Relaxed structures from a DFT study of the aqueous cleavage of the Si-Si bond of Si(SiH3)(OH)2-SiH3 (a cluster model of silicon) by HF2⁻; 6 further explicit waters

They can include metastable forms and fragments. Learned potentials proposed many of the starting structures.

The reactants' complex (2 F, 21 H, 8 O and 3 Si atoms, charge -1, singlet), relaxed in B3LYP-D4 in a continuum of water:
34
pbc="F F F"
O -1.365 -1.216 -0.208
Si 0.076 -1.843 0.322
O 1.282 -0.703 0.265
Si 0.805 -3.545 -1.133
Si -0.301 -2.563 2.534
F 1.171 1.312 1.857
F 2.431 3.054 0.994
O -3.124 0.089 1.438
O -1.359 2.233 1.551
O -1.245 2.817 -1.153
O 1.493 3.094 -1.613
O 1.632 0.379 -2.24
O -1.182 0.345 -2.338
H -3.229 -0.429 2.25
H 1.246 0.074 0.897
H -0.188 -4.653 -1.174
H 0.97 -3.016 -2.515
H 2.109 -4.107 -0.689
H 0.914 -3.242 3.059
H -1.435 -3.523 2.59
H -0.616 -1.409 3.419
H -0.466 1.856 1.714
H -2.537 -0.454 0.86
H -1.291 1.244 -1.931
H 1.638 -0.045 -1.348
H -1.981 1.471 1.6
H -1.308 2.632 -0.184
H -0.288 2.999 -1.307
H 1.876 3.14 -0.713
H 1.633 2.16 -1.89
H 2.331 -0.057 -2.749
H -0.218 0.296 -2.515
H 1.87 2.268 1.398
H -1.343 -0.658 -1.047

The products' complex (2 F, 21 H, 8 O and 3 Si atoms, charge -1, singlet), relaxed in B3LYP-D4 in a continuum of water:
34
pbc="F F F"
O -0.992 -1.626 -0.056
Si 0.547 -1.591 -0.587
O 1.249 -0.129 -0.383
Si 0.592 -2.419 -2.775
Si 1.873 -2.041 3.482
F 1.459 -2.564 0.346
F 0.04 1.743 -1.608
O -2.331 0.512 -1.695
O -0.555 3.167 0.498
O -1.683 -0.168 2.022
O 1.363 1.262 -3.858
O 0.714 1.258 2.093
O -3.033 1.852 0.664
H -1.469 0.995 -1.735
H 0.447 -1.902 3.111
H -0.351 -1.646 -3.621
H 0.185 -3.849 -2.783
H 1.961 -2.305 -3.34
H 2.029 -1.731 4.927
H 2.707 -1.103 2.696
H 2.322 -3.435 3.242
H -0.301 2.722 -0.355
H -2.102 -0.33 -1.263
H -2.261 2.46 0.682
H -0.34 4.105 0.39
H -1.262 -1.101 0.766
H -0.836 0.309 2.194
H -2.255 0.524 1.611
H 0.869 1.46 -3.024
H 2.137 0.758 -3.566
H 1.076 0.731 1.353
H 0.326 2.04 1.641
H 0.809 0.644 -0.864
H -2.932 1.398 -0.205

An intermediate (2 F, 21 H, 8 O and 3 Si atoms, charge -1, singlet), relaxed in B3LYP-D4 in a continuum of water:
34
pbc="F F F"
O 1.512 -0.159 -1.763
Si 1.683 -0.724 -0.162
O 0.563 -0.226 1
Si 3.195 -2.479 0.356
Si 3.209 1.09 0.343
F 0.564 -2.107 -0.632
F -3.596 0.288 2.323
O -2.002 -1.854 -1.219
O -2.976 1.896 0.697
O -2.586 0.818 -1.717
O -0.128 2.113 -1.841
O -1.762 -1.611 1.564
O -0.335 2.305 0.975
H 1.024 -0.769 -2.34
H -0.234 -0.788 1.17
H 2.619 -3.47 1.313
H 4.474 -2.005 0.964
H 3.58 -3.249 -0.866
H 2.762 2.494 0.06
H 4.5 0.955 -0.412
H 3.635 1.117 1.782
H -3.328 1.018 1.584
H -2.336 -2.575 -1.774
H -1.029 -2.001 -1.133
H -2.924 1.462 -0.206
H -2.03 2.139 0.89
H -1.709 1.252 -1.858
H -2.382 -0.137 -1.594
H 0.502 1.359 -1.87
H -0.144 2.366 -0.893
H -2.052 -1.797 0.647
H -2.418 -0.966 1.904
H 0.043 1.389 1.074
H 0.107 2.859 1.634

An intermediate (2 F, 21 H, 8 O and 3 Si atoms, charge -1, singlet), relaxed in B3LYP-D4 in a continuum of water:
34
pbc="F F F"
O -1.314 -0.906 -0.457
Si -1.165 0.072 -1.753
O -0.538 1.531 -1.368
Si -0.048 -0.97 -3.527
Si 0.22 -3.693 -0.681
F -2.672 0.464 -2.229
F 1.445 2.405 2.176
O 1.47 -0.27 2.707
O -1.855 3.377 0.145
O -0.926 2.35 2.348
O -1.305 -0.236 2.153
O 2.549 -0.941 0.267
O 1.844 1.657 -0.359
H -0.853 -1.853 -0.516
H 0.401 1.583 -0.977
H 0.049 -0.029 -4.675
H 1.325 -1.341 -3.099
H -0.769 -2.19 -3.969
H 0.075 -4.806 0.347
H 0.161 -4.545 -1.94
H 1.74 -3.556 -0.611
H -2.814 3.271 0.049
H 1.567 0.703 2.593
H 0.505 -0.409 2.608
H -1.454 2.738 -0.495
H -1.327 2.778 1.519
H 0.171 2.413 2.271
H -1.15 1.366 2.298
H -2.055 -0.655 2.601
H -1.371 -0.49 1.195
H 2.078 -1.705 -0.109
H 2.159 -0.815 1.169
H 1.732 1.985 0.568
H 2.125 0.717 -0.248

An intermediate (2 F, 21 H, 8 O and 3 Si atoms, charge -1, singlet), relaxed in B3LYP-D4 in a continuum of water:
34
pbc="F F F"
O 1.812 0.183 -1.269
Si 2.273 0.055 0.291
O 1.253 0.816 1.32
Si 2.698 -2.159 0.924
Si 0.888 -2.607 -2.563
F 3.631 0.945 0.414
F -2.685 1.175 2.894
O -1.739 -1.617 -0.201
O -2.483 2.505 0.946
O -2.379 0.929 -1.201
O -0.025 2.17 -1.949
O -0.752 -0.609 2.184
O 0.111 3.227 0.68
H 1.53 -0.701 -1.744
H 0.461 0.29 1.673
H 1.439 -2.942 0.859
H 3.211 -2.193 2.32
H 3.707 -2.776 0.027
H -0.338 -3.223 -1.879
H 1.763 -3.85 -2.497
H 0.393 -2.768 -3.993
H -2.601 1.788 2.013
H -2.524 -2.18 -0.107
H -1.134 -2.126 -0.78
H -2.524 1.894 0.15
H -1.558 2.867 0.921
H -1.537 1.311 -1.552
H -2.145 0.025 -0.892
H 0.648 1.469 -1.794
H 0.036 2.721 -1.141
H -1.113 -1.026 1.367
H -1.464 -0.012 2.5
H 0.604 2.428 0.989
H 0.542 3.991 1.092
